{"formula": "PtP2", "sg": "C2/c", "xc": "r2SCAN", "mean bond length between the Pt site and its 4 nearest neighbours [angstrom]": 2.334}